Calculated properties

Mg4 O48 P16 Ti1 V3 [P-1, No. 2] by r2SCAN+U → volume 12 Å^3/atom
Ge3 Np1 Y3 [R3c, No. 161] by DFT-r2SCAN (remark: the magnetic order is undecided) → total magnetic moment per atom 0.6 μB/atom
K2 N6 O6 Sc3 Zr6(001) slab [Cm, No. 8], sites: 1 by RPA, on RPBE's structures → RPA adsorption energy of CO -0.08 eV
Bi1 O5 V1 [C2/c, No. 15] by DFT-r2SCAN → D_calc 5.13 g/cm3, signed distance to the hull of all other phases (positive above) 203 meV per atom, crystal binding energy relative to isolated atoms 4.64 eV/atom
Br1 I4 K1 Sn2 [I4/mcm, No. 140] by DFT-r2SCAN → volume 38 Å^3/atom
Ba4PdPt3Si4 [R3] by DFT-PBEsol → bulk elastic modulus 78 GPa
Al3 In2 O12 Y3 [Ia-3d, No. 230] by DFT-r2SCAN → D_calc 5.31 g/cm3, signed distance to the hull of all other phases (positive above) 7 meV per atom, crystal binding energy relative to isolated atoms 6.29 eV/atom
Cu2Sb-type manganese aluminum germanide by r2SCAN, with faces that a learned potential relaxed and DFT didn't → E_form of a 5 nm particle from MLFF-relaxed slabs not re-relaxed in DFT -0.019 eV/atom
Au1 B1 Ca1 F10 [P3, No. 143] by r2SCAN+rVV10 → total magnetic moment per atom 0.0 μB/atom
Au9 Hf1(113) slab [C2/m, No. 12] by DFT-r2SCAN → γ_surf 1.0 J/m^2
Ag1 Cu1 Mg1 Si1 Te4 [I-4, No. 82], carriers: holes by HSE06 with spin-orbit coupling where it matters, averaged at 300 K, over all directions → direction-averaged hole mass from HSE06 0.48 mₑ
Pa2N3F [P42/mcm] by SCAN → D_calc 10.74 g/cm3
O6 Rb1 Ta1 Te1 [P-31c, No. 163] by DFT-HSE06 → calculated smallest direct band-gap energy E_g,dir 4.17 eV, D_calc 5.29 g/cm3, signed distance to the hull of all other phases (positive above) 70 meV per atom
Sc2WC2 [C2/c], interstitial He by DFT-r2SCAN → total magnetic moment of the cell with one extra He atom relative to the pristine cell 0.00 μ_B
Al3 As6 Ba2 K2 Li3 [P-4m2, No. 115] by r2SCAN+rVV10 → D_calc 4.07 g/cm3, signed distance to the hull of all other phases (positive above) 26 meV per atom, crystal binding energy relative to isolated atoms 3.49 eV/atom
As1 La1 S1 [Pnma, No. 62] by r2SCAN+rVV10 → signed distance to the hull of all other phases (positive above) -103 meV per atom
hexagonal zirconium monophosphide, hydrogen at an interstitial site (H_i) by DFT-r2SCAN → binding energy of a single interstitial H atom -0.96 eV, partial atomic volume of a single added H atom 1.7 Å3, total magnetic moment of the cell with one extra H atom relative to the pristine cell 0.00 μ_B
wurtzite aluminium arsenide by an optimally tuned hybrid (PBE-based) → tuned amount of Fock exchange in the short range 29.9 %, ⟨r²⟩ − ⟨r⟩² of the Wannier function used for tuning 3.09 Å²
Be2 Si1 Ta3(010) slab [Cmcm, No. 63] by DFT-r2SCAN → WF 3.6 eV
Nb4AlC3 [P63/mmc] by DFT-HSE06 → calculated VBM–CBM gap 0.0 eV; vs measured: band gap = 0 eV (Ti4AlN3 type, metallic, no gap)
CuGeO3 (copper metagermanate) [Pmmn, No. 59], (101) slab by r2SCAN+U+rVV10 → γ_surf 0.3 J/m^2
As8 Ga31 P24 Sb1 [R3m, No. 160] by r2SCANh → total magnetic moment per atom 0.0 μB/atom
ZrGa2Al [P-3m1], (10-11) surface by DFT-r2SCAN → WF 4.1 eV
Gd2C [P-3m1], (10-13) surface by DFT-r2SCAN → γ_surf 1.1 J/m^2
Ca16 O48 Sn15 W1 [R3, No. 146] by B3LYP → calculated VBM–CBM gap 1.4 eV
Y2MgGeO6 [Pmc21] by G₀W₀@r2SCAN → calculated fundamental band gap from G₀W₀ 5.14 eV
ordered Sn0.125Ge0.875 [P6_3mc, No. 186] by DFT-r2SCAN → volume 24 Å^3/atom
BeWO4 [F-43m] by HSEsol → calculated VBM–CBM gap 6.4 eV
Li1 O3 Pa1 [Cmcm, No. 63] by DFT-r2SCAN → enthalpy of formation -3.4 eV/atom
Br11 V1 Zr6 [P-1, No. 2] by r2SCAN+rVV10 → enthalpy of formation -1.3 eV/atom
Ac3AgS2 [Cmcm] by r2SCAN+rVV10 → D_calc 8.01 g/cm3, signed distance to the hull of all other phases (positive above) 28 meV per atom, crystal binding energy relative to isolated atoms 5.09 eV/atom, density of states at the Fermi level 0.61 per eV per atom
Ga1 I1 Te1 [Pnma, No. 62] by r2SCAN+D4 → volume 35 Å^3/atom